Q: What does G0W0@ωB97X-D3(BJ)//ωB97X-D3(BJ) give for gaseous SiF(OEt) (name: ethoxofluorosilicon) (remark: not checked against measurements)?
A: The binding energy of occupied level 12 (counted from the highest, with levels of like energy grouped) is 21.2 eV, the binding energy of occupied level 13 (counted from the highest, with levels of like energy grouped) is 24.7 eV, the binding energy of occupied level 14 (counted from the highest, with levels of like energy grouped) is 31.5 eV and the binding energy of occupied level 15 (counted from the highest, with levels of like energy grouped) is 36.7 eV.